Simulation summary

Lu2SSe2 in C2/m, ordered variant in C2/m / DFT-r2SCAN / formation energy: -2.17 eV atom⁻¹
AgO8P3 in C2/m / MACE-MPA-0 (machine-learned potential) / formation energy: -1.90 eV atom⁻¹
Au4Mo in I4/m / MACE-MPA-0 (machine-learned potential) / formation energy: 0.26 eV atom⁻¹
Al3B4N4P3 in R3m / r2SCAN+rVV10 / formation energy: -0.60 eV atom⁻¹
Co2RuSc4Zn in R-3m / DFT-PBEsol / formation energy: -0.40 eV atom⁻¹
As2Cu2KNaRb2 in Pm / DFT-r2SCAN / formation energy: -0.41 eV atom⁻¹
CaS3Sn2 in I4/mmm / DFT-r2SCAN / formation energy: -1.07 eV atom⁻¹
Fe2Pb in P-3m1 / DFT-PBEsol / formation energy: 0.53 eV atom⁻¹
Co3Fe2Ge in P-3m1 / MACE-MPA-0 (machine-learned potential) / formation energy: -0.13 eV atom⁻¹
Sr2CdAl7 in P-4m2 / DFT-r2SCAN / formation energy: -0.27 eV atom⁻¹
Se2V5 in I4/mmm / r2SCAN+D3(BJ) / formation energy: -0.44 eV atom⁻¹
Ge2S2SeTe in Pmc21 / SCAN+rVV10 (remark: doubtful: it includes the strain energy of another functional's geometry) / formation energy: -0.13 eV atom⁻¹